First-principles data

We ran HSE06 on the (100) facet of TaFePt2 [I4/mmm] (thickness t = 5.7 Å) and found that its calculated band gap is 0.0 eV.

When the (11-20) facet of LaAgPb [P6_3mc] (thickness t = 7.3 Å) is calculated with LDA, the density of electronic states g(E) within roughly 0.2 eV on either side of the Fermi level is 0.547 states/eV per atom.

When the (101) facet of Ca4AlSn3 [I4/mcm] (thickness t = 10.6 Å) is calculated with LDA, the VBM depth below vacuum is 3.5 eV.

When BaSrCaLaTe4 [P2/m] is calculated with r²SCAN, the density of electronic states g(E) within roughly 0.4 eV on either side of the Fermi level is 0.384 states/eV per atom, the Voigt–Reuss–Hill shear modulus is 23.16 GPa, the E_Hill is 58.20 GPa, the energy relative to the composition-weighted average of Ba2CaLaTe4 and Sr2CaLaTe4 in their P2/m forms is 5.791 meV/atom, the Poisson's ratio (Hill) is 0.257 and the aggregate compressional wave velocity VP is 3.693 km/s.

When the (110) facet of NbW4 [C2/m] (thickness t = 12.7 Å) is calculated with optB88-vdW, the density of electronic states g(E) within roughly 0.2 eV on either side of the Fermi level is 0.664 states/eV per atom.

We ran PBEsol on a Se_Te center in SrAg2Te2 [I4/mmm] (1/18 substitution) and found that its substitution energy E_sub is -0.3 eV.

We ran HSE06 on the (11-20) facet of YCuSe2 [P3m1] (thickness t = 4.0 Å) and found that its VBM depth below vacuum is 5.8 eV.

We ran N12 on the (100) facet of W2B3 [Imm2] (thickness t = 6.1 Å) and found that its density of electronic states g(E) within roughly 0.2 eV on either side of the Fermi level is 0.307 states/eV per atom.